We ran r2SCAN+rVV10 on the removal of one surface atom as AgCl(g) on initially unpassivated silver (111) surface with chlorine adsorbed to an areal density of 4.6 atoms/nm² (0.86 nm² surface cell) (remark: not checked against measurements; an upper bound) and found that its removal energy (at the easiest site found, with any ligands taken from the surface) is 3.74 eV.
We ran rev-vdW-DF2//r2SCAN+rVV10 on the removal of one surface atom as AlBr3(g) on initially bare (10-10) surface of AlN after replacing 2.2 N per nm² with 3 Br each (0.93 nm² surface cell) (remark: not checked against measurements; an upper bound) and found that its removal energy (at the easiest site found, with any ligands taken from the surface) is 4.78 eV.